Simulation summary

## IrCo2 (P-6m2), (11-20) face, 7.8 Å film
HSE results
remark: not the ground state; doubtful: it includes the strain energy of another functional's geometry
surface energy: 2.1 J/m²

## Fe3AlGe (R-3m), (10-11) face, 16.8 Å film
r²SCAN results
remark: doubtful
work function: 4.5 eV

## RbTlS (P3m1), (11-20) face, 6.4 Å film
r²SCAN results
ionization energy: 4.0 eV

## AuAg2S2 (I4/mmm), N substituting for S, 1 in 10
r2SCAN-L results
remark: doubtful: it includes the strain energy of another functional's geometry
substitution energy: 3.2 eV